{"formula": "baddeleyite (zirconia)", "case": "titanium–fluorine defect pair (Ti_Zr–F_i), charge -2, spin 1/2, about C1 symmetry, nucleus: Zr with 7 O at 2.03 to 2.33 Å, 3.74 Å from the atom with the most spin", "xc": "PBEsol on HSE06 geometries", "remark": "hardly checked against measurements for such a metal; the isotropic part is numerically unsure by about 3 MHz; the isotropic part lacks core polarization", "isotropic ⁹¹Zr hyperfine coupling a [MHz]": -6.00}
{"formula": "HZO (HfZrO4)", "sg": "Pc", "case": "tantalum–vacancy defect pair (Ta_Hf–V_O), polar orthorhombic phase, Hf and Zr in alternate (001) planes, charge 0, spin 1/2, on the O site with 2 Hf and 2 Zr at a mean 2.19 Å, about C1 symmetry, nucleus: Zr with 6 O at 2.07 to 2.21 Å, 3.32 Å from the atom with the most spin", "xc": "DD-PBE0 on HSE06 geometries", "remark": "hardly checked against measurements for such a metal; the isotropic part is numerically unsure by about 3 MHz; the isotropic part lacks core polarization", "isotropic ⁹¹Zr hyperfine coupling a [MHz]": 11.4}